amorphous InGaZnO$_4$ quenched at 3 K/ps, O atom (bonded to 1 Ga and 2 Zn; 3.61 Å from the defect) at an O vacancy (charge +2; the missing O was bonded to 3 In and 1 Zn; nearest metals In at 2.2 Å, In at 2.3 Å, In at 2.6 Å, Zn at 2.7 Å and Ga at 3.1 Å) by r2SCAN (remark: such values missed their lab check; a learned potential made the glass) => quadrupole coupling C_Q of ¹⁷O 5.11 MHz, field-gradient asymmetry η 0.43